DFT results

r2SCAN predicts that an extra O atom in amorphous TiB2 (mean over cells, at the highest saddle of the easiest endless path) (remark: a learned potential made the glass) has a r$_{min}$ from O to the host of 1.52 angstrom and an oxygen coordination number of 4.